Computed values

Calculations on the reaction SiMe2(nBu)(NMe2) → SiC8H21N(H)* (in which the surface's O-H bond parts, with what it took from the surface in brackets; SiMe2(nBu)(NMe2) = butyl(dimethylamino)dimethylsilane) on amorphous SiO₂ with 4.1 OH/nm² (1.45 nm² cell, gas at 10 Pa) with transition-state theory on rev-vdW-DF2//r2SCAN+rVV10 (remark: this method missed its lab check on sticking probabilities; one patch of a glass that a learned potential made; the saddle may be that of another motion; the slab has a lower form) yield a log10(k/s⁻¹) from the adsorbed state at 250 °C of 8.4. Calculations on the reaction Ru(dmbd)(CO)3 → RuC9H10O3(NH2)* (in which the surface's Si-N bond parts, with what it took from the surface in brackets; Ru(dmbd)(CO)3 = tricarbonyl(2,3-dimethylbutadiene)ruthenium) at a full inhibitor layer of butanal (bound by butanal → C4H8O*; 0.9 per nm²) on amorphous Si₃N₄ surface with 4.3 NH₂ nm⁻² and 4.3 NH nm⁻² (1.16 nm² cell, gas at 10 Pa) with transition-state theory on ωB97M-V//r2SCAN+rVV10 (remark: not checked against measurements; its edge-sharing tetrahedra may be unusually reactive; one patch of a glass that a learned potential made; the slab has a lower form; with estimated vibrations) yield a log10(k/s⁻¹) from the adsorbed state at 250 °C of -4.8.